First-principles data

rhombohedral YTlSTe (R3m, #160) was studied in DFT (LDA), where its electron effective mass m* equals 0.87 m_e.
Al5As2Sb3 (I-4m2) was studied in r²SCAN-L, where its electron effective mass m* equals 0.42 m_e.
tetragonal RbKCd2Cl4Br2 (I4/mmm, #139) was studied in MS2, where its electron effective mass m* equals 0.24 m_e.
monoclinic CaMgHfZrN4 (P2/m, #10) was studied in DFT-PBEsol (remark: doubtful), where its electron effective mass m* equals 0.28 m_e.
Within HLE17, orthorhombic GeSi11 (Pmm2, #25) is found to have an electron effective mass m* of 0.31 m_e.
tetragonal Cs2Cd2F4BrCl (I4mm, #107) was studied in DFT-r2SCAN, where its electron effective mass m* equals 0.45 m_e.
MgY2SiN4 (I-42m) was studied in rMGGAC, where its electron effective mass m* equals 0.32 m_e.
rhombohedral Sn2HfSiO6 (R3, #146) was studied in SCAN, where its electron effective mass m* equals 0.97 m_e.
rhombohedral Sb6WO12 (R-3, #148) was studied in MS0 (remark: doubtful), where its electron effective mass m* equals 1.18 m_e.
AlInS2Se (Cc) was studied in DFT-PBEsol, where its electron effective mass m* equals 0.27 m_e.
Within HISS, trigonal ScGa4AlP6 (P3m1, #156) is found to have an electron effective mass m* of 1.40 m_e.
Within AM05, orthorhombic Sc4GaAs5 (Imm2, #44) is found to have an electron effective mass m* of 1.74 m_e.
monoclinic In2Ga3P4Sb (Cm, #8) was studied in DFT-PBEsol, where its electron effective mass m* equals 0.06 m_e.
Within EV93, triclinic K4NiP2S8 (P-1, #2) (remark: doubtful) is found to have an electron effective mass m* of 4.84 m_e.
monoclinic BaMg2Pb3S6 (C2/m, #12) was studied in DFT-r2SCAN, where its electron effective mass m* equals 0.33 m_e.
HgZn2Te3 (C2221) was studied in DFT-r2SCAN, where its electron effective mass m* equals 0.07 m_e.
Within DFT-r2SCAN, CaGaAlS4 (Cmcm) is found to have an electron effective mass m* of 0.49 m_e.
Within MN12-L, orthorhombic Al3P2As (C222, #21) is found to have an electron effective mass m* of 0.32 m_e.
Within DFT-r2SCAN, tetragonal CsAgSe (P4/nmm, #129) is found to have an electron effective mass m* of 0.21 m_e.
Within AM05, LaGaSe2 (P21) is found to have an electron effective mass m* of 0.33 m_e.
tetragonal In5Ga2N7 (I-4m2, #119) was studied in AK13, where its electron effective mass m* equals 0.08 m_e.
Within DFT-PBEsol, monoclinic Sr2Pb4Te5S (C2/m, #12) is found to have an electron effective mass m* of 0.19 m_e.
Within OFR2, HfZrTiS6 (P312) is found to have an electron effective mass m* of 0.71 m_e.
Cs2BaZn2Se4 (C2/m) was studied in DFT-r2SCAN, where its electron effective mass m* equals 0.27 m_e.